DFT results

[scalar-relativistic LDA] two-atom system of uncharged P and Kr in free space, CM-frame energies, classical scattering off the repulsive wall of the lowest electronic state found (remark: not checked against measurements): transport cross-section σtr at E = 100 eV = 3.90 Å², transport cross-section σtr at E = 300 eV = 2.22 Å², transport cross-section σtr at E = 1000 eV = 1.07 Å², transport cross-section σtr at E = 3000 eV = 0.500 Å²
[DFT-r2SCAN] interstitial H2O (molecular or as 2 OH) in a-In-Ga-Zn-O with In:Ga:Zn = 4:2:3, charge 0, as two hydroxyls, with O bonded to Zn at 1.93 Å, Ga at 1.96 Å, and O bonded to Ga at 1.92 Å, Zn at 1.97 Å, In at 2.44 Å (remark: a learned potential made the glass): harmonic frequency of the defect's highest localized mode with the host clamped = 3524 cm^-1, ⟨q_Bader⟩ of those O atoms = -1.30 e